Computed values

formula, space group, case, functional, remark, result
HfZrO4, Pc, "Au on Hf's site, net spin 1 μB at charge 0 and 0 μB at charge -1", HSE06, such energies were too low in their lab check, "vertical PL energy, conduction band electron captured by the defect at q = 0 2.97 eV; vertical optical ionization energy, electron to the conduction band, initial charge state -1 5.23 eV"
α-Al2O3, -, "interstitial Ta (Ta_i), overall spin moment 0 μB when the defect charge is +3, 1 μB when it is +2, metastable arrangement when it is +2", r2SCAN, one charge is never the lowest (negative U); it has rearranged away from the named sites; such energies were too low in their lab check, "vertical PL energy, conduction band electron captured by the defect at q = +3 1.36 eV; vertical optical ionization energy, electron to the conduction band, initial charge state +2 3.67 eV; vertical transition energy for radiative hole capture, initial charge state +2 3.48 eV; Franck-Condon photoionization energy for hole release from charge +3 5.79 eV"
4H-SiC, -, "S-vacancy pair (S_C–V_Si), C_h–Si_k site pair, total magnetization 2 μ_B (q = 0) and 1 μ_B (q = -1)", DD-r²SCAN, the spin is unsure; such values missed their lab check, "vertical PL energy, conduction band electron captured by the defect at q = 0 1.10 eV; vertical optical ionization energy, electron to the conduction band, initial charge state -1 1.86 eV; vertical transition energy for radiative hole capture, initial charge state -1 1.64 eV; Franck-Condon photoionization energy for hole release from charge 0 2.40 eV"
monoclinic HfO2, P21/c, "Ca on Hf's site next to a vacancy of O, on the O site with 3 Hf neighbours at a mean 2.08 Å, net spin 1 μB at charge -1 and 0 μB at charge -2, in a metastable form at charge -2", HISS, the host also self-traps holes; such values missed their lab check, "vertical transition energy for radiative hole capture, initial charge state -2 4.64 eV"